First-principles data

formula, space group, method, remark, energy per atom referenced to the I-4m2 atomic arrangement [meV/atom]
InGa2Al2P5, Imm2, PBEsol, doubtful: it relaxed to a cell whose proportions differ from the given one's by over 8%, -1.160
Sc4SiPS2, Cccm, optB88-vdW, doubtful: it includes the strain energy of another functional's geometry, 1.808